First-principles data

r²SCAN+rVV10 gives the reaction W-O + H2 → W-H + H-O of one molecule with one W-O bond in a-WO₃ (lowest of all such bonds tested) (remark: this method missed its lab check on reaction energies; a learned potential made the glass; its cells are open ones, with large voids; the search is unsure in glasses with a metal; reducing the cations instead may be far more favourable; the attacked bond doesn't fully break) a ΔEr with respect to the isolated gas molecule and the empty glass host (exothermic if < 0) of -0.21 eV.